Simulation summary

## Cs2ZrTe2S (Cmc21)
r2SCAN+rVV10 results
density ρ: 4.43 g/cm³
decomposition energy ΔEd (compound minus competing phases): 42 meV per atom
cohesive energy Ec: 4.00 eV atom⁻¹

## ReBe12 (I4/mmm)
r2SCAN meta-GGA results
density ρ: 4.58 g/cm³
decomposition energy ΔEd (compound minus competing phases): -7 meV per atom
cohesive energy Ec: 4.20 eV atom⁻¹
DOS(EF): 0.17 per eV per atom